crystal	case	theory	remark	result
the aqueous oxidation of the Ge-Ge bond of GeH(GeH3)(OH)-GeH3 (a cluster model of germanium) by H2O2	3 further explicit waters, etchant at 1 mol/L, multistep oxidation	ωB97M-V/SMD//B3LYP-D4	this method missed its lab check; the change with temperature is unreliable; ωB97M-V's barriers for Ge and SiGe are far above those from measured etch rates	Gibbs energy barrier at 80 °C (largest rise from the reactants or any minimum reached first) 160.5 kJ/mol; log10 of the Eyring rate per bond in s⁻¹ (80 °C, 1 mol/L of etchant) -10.9
aqueous cleavage of the Si-O bond of Si(CH3)2-O in the ring Si(CH3)2O(SiH2O)2 (a cluster model of a low-k organosilicate) by acid hydrolysis with H3O⁺	direct reaction in 1 M etchant without forming an adduct, 3 extra explicit solvent waters	ωB97M-V/SMD//B3LYP-D4	this method missed its lab check; the change with temperature is unreliable; probably too high, as the hydronium must stay beside the bond	Gibbs energy barrier at 80 °C (largest rise from the reactants or any minimum reached first) 111.1 kJ/mol; log10 of the Eyring rate per bond in s⁻¹ (80 °C, 1 mol/L of etchant) -3.6; Gibbs energy barrier at 160 °C (largest rise from the reactants or any minimum reached first) 126.4 kJ/mol; log10 of the Eyring rate per bond in s⁻¹ (160 °C, 1 mol/L of etchant) -2.3
Si–O bond cleavage in Si(OH)$_{3}$-OSiF$_{3}$ (a cluster model of SiO$_{2}$) by HF in aqueous solution	microsolvated by 3 extra waters, 1 mol/L etchant, associative route	ωB97M-V/SMD//B3LYP-D4	this method missed its lab check; the change with temperature is unreliable	Gibbs energy barrier at 80 °C (largest rise from the reactants or any minimum reached first) 51.9 kJ/mol; log10 of the Eyring rate per bond in s⁻¹ (80 °C, 1 mol/L of etchant) 5.2
Ga–P bond cleavage in Ga(OH)$_{2}$(H$_{2}$O)-PH$_{2}$ (a cluster model of GaP) by HCl in aqueous solution	extra explicit H2O: 3, etchant: 1 mol/L, preassociated, pathway: metal binds incoming ligand first	ωB97M-V/SMD//B3LYP-D4	this method missed its lab check; the change with temperature is unreliable; the metal has fewer neighbors than in many solids, so may react far more easily than its film; the metal may hold too few waters; ωB97M-V's barriers on metals are below measured ones	Gibbs energy barrier at 80 °C (largest rise from the reactants or any minimum reached first) 74.8 kJ/mol; log10 of the Eyring rate per bond in s⁻¹ (80 °C, 1 mol/L of preassociated etchant) 1.8
the aqueous cleavage of the Si-H bond of SiH-H on an edge of a ten-atom cage cut from silicon and capped with H, as on a (100) face (a cluster model of silicon) by water	3 further explicit waters, in pure water, direct path with no adduct	ωB97M-V/SMD//B3LYP-D4	this method missed its lab check; the change with temperature is unreliable	Gibbs energy barrier at 80 °C (largest rise from the reactants or any minimum reached first) 143.9 kJ/mol; log10 of the Eyring rate per bond in s⁻¹ (80 °C, in pure water) -8.4; Gibbs energy barrier at 160 °C (largest rise from the reactants or any minimum reached first) 158.5 kJ/mol; log10 of the Eyring rate per bond in s⁻¹ (160 °C, in pure water) -6.2
Si(OH)$_{3}$-SiH$_{3}$ + HF + H$_{3}$O⁺ (aqueous Si–Si cleavage, Si cluster model)	explicit solvation by 3 extra waters, 1 molar etchant in preassociated form, associative channel	ωB97M-V/SMD//B3LYP-D4	this method missed its lab check; the change with temperature is unreliable	Gibbs energy barrier at 80 °C (largest rise from the reactants or any minimum reached first) 104.9 kJ/mol; log10 of the Eyring rate per bond in s⁻¹ (80 °C, 1 mol/L of preassociated etchant) -2.6
aqueous-phase reaction SiH(GeH$_{3}$)(SiH$_{3}$)-SiH$_{3}$ + OH⁻ (Si–Si cleavage, SiGe cluster model)	microsolvated by 3 extra waters, 1 mol/L etchant, associative route	ωB97M-V/SMD//B3LYP-D4	this method missed its lab check; the change with temperature is unreliable	Gibbs energy barrier at 80 °C (largest rise from the reactants or any minimum reached first) 70.7 kJ/mol; log10 of the Eyring rate per bond in s⁻¹ (80 °C, 1 mol/L of etchant) 2.4
reaction of the H$_{2}$F$_{3}$⁻ anion with Si(OH)$_{3}$–OSi(OH)$_{3}$ (model compound for SiO$_{2}$) that cleaves the Si–O linkage in water	microsolvated by 3 extra waters, 1 mol/L etchant, associative route	ωB97M-V/SMD//B3LYP-D4	this method missed its lab check; the change with temperature is unreliable	Gibbs energy barrier at 80 °C (largest rise from the reactants or any minimum reached first) 45.2 kJ/mol; log10 of the Eyring rate per bond in s⁻¹ (80 °C, 1 mol/L of etchant) 6.2
the aqueous cleavage of the Si-Br bond of SiH2(SiH3)-Br (a cluster model of silicon after a halogen's etch) by water	3 further explicit waters, in pure water, associative path	ωB97M-V/SMD//B3LYP-D4	this method missed its lab check; the change with temperature is unreliable; rough, as its top isn't a saddle	Gibbs energy barrier at 80 °C (largest rise from the reactants or any minimum reached first) 32.1 kJ/mol; log10 of the Eyring rate per bond in s⁻¹ (80 °C, in pure water) 8.1; Gibbs energy barrier at 160 °C (largest rise from the reactants or any minimum reached first) 43.1 kJ/mol; log10 of the Eyring rate per bond in s⁻¹ (160 °C, in pure water) 7.8
HF$_{2}$⁻ attack on the H-rich nitride or polysilazane model cluster SiH$_{3}$-NHSiH$_{3}$ in water with rupture of the Si–N bond	microsolvated by 3 extra waters, 1 mol/L etchant, associative route	ωB97M-V/SMD//B3LYP-D4	this method missed its lab check; the change with temperature is unreliable; ωB97M-V's Si-N barriers are far below those from measured etch rates	Gibbs energy barrier at 80 °C (largest rise from the reactants or any minimum reached first) 53.0 kJ/mol; log10 of the Eyring rate per bond in s⁻¹ (80 °C, 1 mol/L of etchant) 5.0
the aqueous cleavage of the Si-H bond of SiH(SiH3)2-H (a cluster model of silicon) by HF2⁻	4 further explicit waters, etchant at 1 mol/L, associative path	ωB97M-V/SMD//B3LYP-D4	this method missed its lab check; the change with temperature is unreliable	Gibbs energy barrier at 80 °C (largest rise from the reactants or any minimum reached first) 88.5 kJ/mol; log10 of the Eyring rate per bond in s⁻¹ (80 °C, 1 mol/L of etchant) -0.2
the aqueous cleavage of the Ge-Ge bond of Ge(GeH3)(SiH3)(OH)-GeH3 (a cluster model of SiGe) by OH⁻	3 further explicit waters, etchant at 1 mol/L, associative path	ωB97M-V/SMD//B3LYP-D4	this method missed its lab check; the change with temperature is unreliable; ωB97M-V's barriers for Ge and SiGe are far above those from measured etch rates	Gibbs energy barrier at 80 °C (largest rise from the reactants or any minimum reached first) 93.5 kJ/mol; log10 of the Eyring rate per bond in s⁻¹ (80 °C, 1 mol/L of etchant) -1.0
the aqueous cleavage of the Si-Si bond of Si(SiH3)3-SiH3 (a cluster model of silicon) by OH⁻	3 further explicit waters, etchant at 1 mol/L, direct path with no adduct	ωB97M-V/SMD//B3LYP-D4	this method missed its lab check; the change with temperature is unreliable	Gibbs energy barrier at 80 °C (largest rise from the reactants or any minimum reached first) 75.6 kJ/mol; log10 of the Eyring rate per bond in s⁻¹ (80 °C, 1 mol/L of etchant) 1.7
wet-etch step in which aqueous OH⁻ breaks the Ge-O bond of the SiGe oxide model Ge(OH)$_{3}$-OSi(OH)$_{3}$	microsolvated by 3 extra waters, 1 mol/L etchant, associative route	ωB97M-V/SMD//B3LYP-D4	this method missed its lab check; the change with temperature is unreliable	Gibbs energy barrier at 80 °C (largest rise from the reactants or any minimum reached first) 32.1 kJ/mol; log10 of the Eyring rate per bond in s⁻¹ (80 °C, 1 mol/L of etchant) 8.1
cleavage of the Ga–O bond by aqueous Cl⁻ in the Ga(OH)$_{2}$(H$_{2}$O)-OGa(OH)$_{2}$(H$_{2}$O) cluster model of Ga$_{2}$O$_{3}$	plus 3 explicit H2O, etchant conc. 1 M, route beginning with attachment of the incoming group to the metal	ωB97M-V/SMD//B3LYP-D4	this method missed its lab check; the change with temperature is unreliable; the metal has fewer neighbors than in many solids, so may react far more easily than its film; the metal may hold too few waters; ωB97M-V's barriers on metals are below measured ones; forms with a further bridge, which can be much lower, were left out	Gibbs energy barrier at 80 °C (largest rise from the reactants or any minimum reached first) 26.4 kJ/mol; log10 of the Eyring rate per bond in s⁻¹ (80 °C, 1 mol/L of etchant) 9.0
Si–Ge bond cleavage in SiH$_{3}$-GeH$_{3}$ (a cluster model of SiGe) by HF in aqueous solution	microsolvated by 3 extra waters, 1 mol/L etchant, associative route	ωB97M-V/SMD//B3LYP-D4	this method missed its lab check; the change with temperature is unreliable; ωB97M-V's barriers for Ge and SiGe are far above those from measured etch rates	Gibbs energy barrier at 80 °C (largest rise from the reactants or any minimum reached first) 92.2 kJ/mol; log10 of the Eyring rate per bond in s⁻¹ (80 °C, 1 mol/L of etchant) -0.8
aqueous cleavage of the Ge-S bond of Ge(OH)3-SGeH3 (a cluster model of sulfur-passivated germanium) by HF	microsolvated by 3 extra waters, 1 mol/L etchant, associative route	ωB97M-V/SMD//B3LYP-D4	this method missed its lab check; the change with temperature is unreliable; a lower path may exist	Gibbs energy barrier at 80 °C (largest rise from the reactants or any minimum reached first) 88.7 kJ/mol; log10 of the Eyring rate per bond in s⁻¹ (80 °C, 1 mol/L of etchant) -0.3
the aqueous cleavage of the Si-O bond of SiF2-O in the ring SiF2O(SiH2O) (a cluster model of strained SiO2) by water	3 further explicit waters, in pure water, associative path	ωB97M-V/SMD//B3LYP-D4	this method missed its lab check; the change with temperature is unreliable; rough, as its top isn't a saddle	Gibbs energy barrier at 80 °C (largest rise from the reactants or any minimum reached first) 32.9 kJ/mol; log10 of the Eyring rate per bond in s⁻¹ (80 °C, in pure water) 8.0; Gibbs energy barrier at 160 °C (largest rise from the reactants or any minimum reached first) 43.4 kJ/mol; log10 of the Eyring rate per bond in s⁻¹ (160 °C, in pure water) 7.7
Si-C cleavage by F⁻(aq) in SiF$_{3}$-CH(SiH$_{3}$)$_{2}$ (cluster model for SiC or SiCO)	microsolvated by 3 extra waters, 1 mol/L etchant, associative route	ωB97M-V/SMD//B3LYP-D4	this method missed its lab check; the change with temperature is unreliable	Gibbs energy barrier at 80 °C (largest rise from the reactants or any minimum reached first, even off the path) 119.5 kJ/mol; log10 of the Eyring rate per bond in s⁻¹ (80 °C, 1 mol/L of etchant) -4.8
reaction in water in which HF, acting with H$_{3}$PO$_{4}$, cleaves the Si–O bond of a SiF$_{3}$-OSi(OH)$_{3}$ cluster used to model SiO$_{2}$	explicit solvation by 3 extra waters, 1 molar etchant in preassociated form, associative channel	ωB97M-V/SMD//B3LYP-D4	this method missed its lab check; the change with temperature is unreliable	Gibbs energy barrier at 80 °C (largest rise from the reactants or any minimum reached first) 47.4 kJ/mol; log10 of the Eyring rate per bond in s⁻¹ (80 °C, 1 mol/L of preassociated etchant) 5.9; Gibbs energy barrier at 160 °C (largest rise from the reactants or any minimum reached first) 66.1 kJ/mol; log10 of the Eyring rate per bond in s⁻¹ (160 °C, 1 mol/L of preassociated etchant) 5.0
OH⁻-induced splitting of the Si–N bond of the water-solvated silicon nitride cluster Si(NH₂)₃-NHSi(OH)₃	3 additional explicit water molecules, 1 M etchant, associative mechanism	ωB97M-V/SMD//B3LYP-D4	this method missed its lab check; the change with temperature is unreliable; ωB97M-V's Si-N barriers are far below those from measured etch rates	Gibbs energy barrier at 80 °C (largest rise from the reactants or any minimum reached first) 61.2 kJ/mol; log10 of the Eyring rate per bond in s⁻¹ (80 °C, 1 mol/L of etchant) 3.8
the aqueous cleavage of the Si-O bond of SiH(SiH3)2-OH (a cluster model of silicon) by H3PO4	3 further explicit waters, etchant at 1 mol/L, direct path with no adduct	ωB97M-V/SMD//B3LYP-D4	this method missed its lab check; the change with temperature is unreliable	Gibbs energy barrier at 80 °C (largest rise from the reactants or any minimum reached first) 69.2 kJ/mol; log10 of the Eyring rate per bond in s⁻¹ (80 °C, 1 mol/L of etchant) 2.6; Gibbs energy barrier at 160 °C (largest rise from the reactants or any minimum reached first) 85.2 kJ/mol; log10 of the Eyring rate per bond in s⁻¹ (160 °C, 1 mol/L of etchant) 2.7
Si–O bond cleavage in Si(OSiH$_{3}$)(OH)$_{2}$-OSiH$_{3}$ (a cluster model of SiO$_{2}$) by HF in aqueous solution	microsolvated by 6 extra waters, 1 mol/L etchant, associative route	ωB97M-V/SMD//B3LYP-D4	this method missed its lab check; the change with temperature is unreliable	Gibbs energy barrier at 80 °C (largest rise from the reactants or any minimum reached first) 72.1 kJ/mol; log10 of the Eyring rate per bond in s⁻¹ (80 °C, 1 mol/L of etchant) 2.2
water attack on cluster-modeled TiO$_{2}$ (Ti(OH)$_{2}$F-OTi(OH)$_{3}$) with Ti-O bond rupture in aqueous solution	hydrolysis in pure H₂O, 3 explicit waters in addition to the reactants	ωB97M-V/SMD//B3LYP-D4	this method missed its lab check; the change with temperature is unreliable; the metal has fewer neighbors than in many solids, so may react far more easily than its film; the metal may hold too few waters; ωB97M-V's barriers on metals are below measured ones; forms with a further bridge, which can be much lower, were left out	Gibbs energy barrier at 80 °C (largest rise from the reactants or any minimum reached first) 50.5 kJ/mol; log10 of the Eyring rate per bond in s⁻¹ (80 °C, in pure water) 5.4; Gibbs energy barrier at 160 °C (largest rise from the reactants or any minimum reached first) 66.6 kJ/mol; log10 of the Eyring rate per bond in s⁻¹ (160 °C, in pure water) 4.9
Sn(OH)$_{3}$-NHSn(OH)$_{3}$ + HF reaction in water (Sn–N cleavage, cluster model of an oxidized Sn nitride surface)	plus 3 explicit H2O, etchant conc. 1 M, route beginning with attachment of the incoming group to the metal	ωB97M-V/SMD//B3LYP-D4	this method missed its lab check; the change with temperature is unreliable; the metal has fewer neighbors than in many solids, so may react far more easily than its film; the metal may hold too few waters; ωB97M-V's barriers on metals are below measured ones; forms with a further bridge, which can be much lower, were left out	Gibbs energy barrier at 80 °C (largest rise from the reactants or any minimum reached first) 55.9 kJ/mol; log10 of the Eyring rate per bond in s⁻¹ (80 °C, 1 mol/L of etchant) 4.6
breaking of the Si-N bond by HF$_{2}$⁻(aq) in SiN_x modeled as the cluster SiF$_{3}$-NH$_{2}$	microsolvated by 3 extra waters, 1 mol/L etchant, associative route	ωB97M-V/SMD//B3LYP-D4	this method missed its lab check; the change with temperature is unreliable; another path, with a much lower barrier, may be taken instead; ωB97M-V's Si-N barriers are far below those from measured etch rates	Gibbs energy barrier at 80 °C (largest rise from the reactants or any minimum reached first) 46.2 kJ/mol; log10 of the Eyring rate per bond in s⁻¹ (80 °C, 1 mol/L of etchant) 6.0
the aqueous cleavage of the Ti-O bond of Ti(OH)3-OTi(OH)3 (a cluster model of TiO2) by two HF	3 further explicit waters, etchant at 1 mol/L, its parts already together, a path on which the metal first binds the new group	ωB97M-V/SMD//B3LYP-D4	this method missed its lab check; the change with temperature is unreliable; the metal has fewer neighbors than in many solids, so may react far more easily than its film; the metal may hold too few waters; ωB97M-V's barriers on metals are below measured ones; forms with a further bridge, which can be much lower, were left out	Gibbs energy barrier at 80 °C (largest rise from the reactants or any minimum reached first) 37.7 kJ/mol; log10 of the Eyring rate per bond in s⁻¹ (80 °C, 1 mol/L of preassociated etchant) 7.3
Si–F cleavage through HF-assisted water attack on Si(OH)F$_{2}$-F in aqueous solution	microsolvated by 3 extra waters, 1 mol/L etchant, associative route	ωB97M-V/SMD//B3LYP-D4	this method missed its lab check; the change with temperature is unreliable	Gibbs energy barrier at 80 °C (largest rise from the reactants or any minimum reached first, even off the path) 67.9 kJ/mol; log10 of the Eyring rate per bond in s⁻¹ (80 °C, 1 mol/L of etchant) 2.8
water attack on cluster-modeled SiO$_{2}$ (SiF$_{3}$-OSi(OH)F$_{2}$) with Si-O bond rupture in aqueous solution	+3 explicit H2O, pure H2O, associative	ωB97M-V/SMD//B3LYP-D4	this method missed its lab check; the change with temperature is unreliable	Gibbs energy barrier at 80 °C (largest rise from the reactants or any minimum reached first) 27.9 kJ/mol; log10 of the Eyring rate per bond in s⁻¹ (80 °C, in pure water) 8.7; Gibbs energy barrier at 160 °C (largest rise from the reactants or any minimum reached first) 43.1 kJ/mol; log10 of the Eyring rate per bond in s⁻¹ (160 °C, in pure water) 7.8
aqueous cleavage of the In-O bond of In(OH)2(H2O)-OZn(OH)(H2O)2 (a cluster model of an oxide of In, Ga, Zn or Sn, such as IGZO or ITO) by OH⁻	3 more waters included explicitly, 1 mol dm⁻³ etchant, proceeds by hydrolysis	ωB97M-V/SMD//B3LYP-D4	this method missed its lab check; the change with temperature is unreliable; the metal has fewer neighbors than in many solids, so may react far more easily than its film; the metal may hold too few waters; ωB97M-V's barriers on metals are below measured ones; forms with a further bridge, which can be much lower, were left out	Gibbs energy barrier at 80 °C (largest rise from the reactants or any minimum reached first) 38.7 kJ/mol; log10 of the Eyring rate per bond in s⁻¹ (80 °C, 1 mol/L of etchant) 7.1
hydrolysis of the Si–F bond in Si(SiH$_{3}$)$_{3}$–F (a cluster model of halogen-etched silicon) in aqueous solution	+6 explicit H2O, pure H2O, associative	ωB97M-V/SMD//B3LYP-D4	this method missed its lab check; the change with temperature is unreliable	Gibbs energy barrier at 80 °C (largest rise from the reactants or any minimum reached first) 72.7 kJ/mol; log10 of the Eyring rate per bond in s⁻¹ (80 °C, in pure water) 2.1; Gibbs energy barrier at 160 °C (largest rise from the reactants or any minimum reached first) 87.9 kJ/mol; log10 of the Eyring rate per bond in s⁻¹ (160 °C, in pure water) 2.4
wet-etch step in which aqueous F⁻ together with NH$_{4}$⁺ breaks the Si-O bond of Si(OSiH$_{3}$)(OH)$_{2}$-OSiH$_{3}$ (cluster model for SiO$_{2}$)	explicit solvation by 3 extra waters, 1 molar etchant in preassociated form, associative channel	ωB97M-V/SMD//B3LYP-D4	this method missed its lab check; the change with temperature is unreliable	Gibbs energy barrier at 80 °C (largest rise from the reactants or any minimum reached first) 76.7 kJ/mol; log10 of the Eyring rate per bond in s⁻¹ (80 °C, 1 mol/L of preassociated etchant) 1.5